At the PET-OMat-S+D3(BJ) (machine-learned potential) level, SnGeSiN4 (Cm) shows a bulk modulus B of 220 GPa. At the PET-OMAD-S (machine-learned potential) level, In2AlAs3 (I-4m2) shows a bulk modulus B of 58 GPa.